DFT results

| formula | symmetry | functional | remark | calculated E_g [eV] |
|---|---|---|---|---|
| Ba2HfO4 | I4/mmm | HSE | - | 4.86 |
| K2Sr2OI4 | Ibam, #72 | G0W0 with spin-orbit coupling | - | 4.86 |
| post-perovskite sodium zinc fluoride | Cmcm, #63 | HSE | - | 6.76 |
| Ge2(BO3)Br | P321, #150 | HSE | - | 3.86 |
| Li2FeIO6 | R-3, #148 | r²SCANh | - | 3.09 |
| Ba2SeCl2 | P-3m1, #164 | an optimally tuned hybrid with spin-orbit coupling | - | 5.33 |
| SrMgSi | Pnma, #62 | HSE | - | 0.35 |
| KAu (potassium auride) | Fm-3m, #225 | HSE | - | 2.62 |
| LiAu2P | I41/amd | r²SCAN+rVV10 | - | 0.65 |
| Sb2TeI2O15 | R3c, #161 | HSE | - | 2.76 |
| Li6Ca5In4Cl20 | P-3, #147 | r²SCAN+rVV10 | - | 4.06 |
| Sr7Ge2Te2S7 | P3m1, #156 | HSE | - | 1.09 |
| LiAlF4 (lithium tetrafluoroaluminate) | C2221, #20 | r²SCAN | - | 8.57 |
| Sc2Cu | I4/mmm | r²SCAN+rVV10 | - | 0.00 |
| Ba2AlSbO6 | Fm-3m | DD-r²SCANH with spin-orbit coupling | - | 4.46 |
| Li3Tl2Pb | P-3m1 | r²SCAN | - | 0.00 |
| TlNdS2 | Fd-3m, #227 | HSE | 4f levels left out | 1.91 |
| ordered Mg0.25Hg0.5Zn0.25S | P-4m2, #115 | DD-r²SCANH with spin-orbit coupling | - | 2.11 |
| Tl2SeCl6 | Fm-3m | r²SCAN+rVV10 | - | 2.47 |
| CaPtP | P63/mmc | r²SCAN+rVV10 | - | 0.00 |
| CuScCl4 | I41/a | HSE | - | 2.58 |
| CsRu4P2 | Cmmm, #65 | GGA-PBE | - | 0.00 |
| MgZrO3 (magnesium zirconate) | R3c, #161 | HSE | - | 6.46 |
| VO2F (vanadium dioxyfluoride) | Pna21, #33 | HSE | - | 3.52 |